crystal; system; functional; remark; result
one Zr atom replacing one Si atom 0.5 Å under the Si-terminated (112) face of MoSi2 in its tetragonal form; off-site relaxation of Zr; rev-vdW-DF2; -; "perpendicular height of zirconium measured from the outermost atoms of the clean surface 0.50 angstrom; Zr off-centering distance 1.55 angstrom; minimum Zr–Si interatomic distance 2.58 angstrom; minimum Zr–Mo interatomic distance 2.83 angstrom; Bader charge of the zirconium atom 1.19 e; maximal displacement magnitude among host atoms 1.07 angstrom"
single zirconium solute atom on a substitutional site 4.4 Å below the (110) surface of molybdenum; -; rev-vdW-DF2; -; "perpendicular height of zirconium measured from the outermost atoms of the clean surface -4.34 angstrom; Zr off-centering distance 0.03 angstrom; minimum Zr–Mo interatomic distance 2.77 angstrom; Bader charge of the zirconium atom 1.05 e; maximal displacement magnitude among host atoms 0.08 angstrom"
single zirconium solute atom on a substitutional site 2.1 Å below the (0001) surface of ruthenium; -; rev-vdW-DF2; -; "perpendicular height of zirconium measured from the outermost atoms of the clean surface -1.99 angstrom; Zr off-centering distance 0.07 angstrom; minimum Zr–Ru interatomic distance 2.64 angstrom; Bader charge of the zirconium atom 1.43 e; maximal displacement magnitude among host atoms 0.12 angstrom"
Zr in place of one Al atom 2.5 Å below the Al/Sc-terminated Al3Sc(111) surface; -; rev-vdW-DF2; -; "perpendicular height of zirconium measured from the outermost atoms of the clean surface -2.39 angstrom; Zr off-centering distance 0.12 angstrom; minimum Zr–Al interatomic distance 2.88 angstrom; minimum Zr–Sc interatomic distance 2.94 angstrom; Bader charge of the zirconium atom 0.40 e; maximal displacement magnitude among host atoms 0.20 angstrom"
Zr_Ni defect 0.3 Å beneath the Ni/Si-terminated (111) surface of NiSi; shortest axis b, longest axis c, zirconium relaxes out of the lattice site; rev-vdW-DF2; a host atom moved far off its site; "perpendicular height of zirconium measured from the outermost atoms of the clean surface -0.32 angstrom; Zr off-centering distance 1.08 angstrom; minimum Zr–Si interatomic distance 2.53 angstrom; minimum Zr–Ni interatomic distance 3.04 angstrom; Bader charge of the zirconium atom 1.34 e; maximal displacement magnitude among host atoms 1.42 angstrom"